With vdW-DF2, we obtain for Zn_Al (3-fold site) in monoclinic Al₃Pd (#11) (1 in 36) (remark: doubtful: it includes the strain energy of another functional's geometry) a substitutional energy of 0.08 eV.

With DFT-HSE06, we obtain for Au_Cu in tetragonal Al₂Cu₄Y (#139) (1 in 16) a substitutional energy of -0.58 eV.

With DFT (LDA), we obtain for Pb_Si in hexagonal Al₂CaSi₂ (#194) (1 in 12) (remark: doubtful: it includes the strain energy of another functional's geometry) a substitutional energy of 0.57 eV.

With MS-PBEl, we obtain for Sb_Hg in orthorhombic Cu₂HgSe₂SiTe₂ (#42) (1 in 4) (remark: doubtful: it includes the strain energy of another functional's geometry) a substitutional energy of 1.15 eV.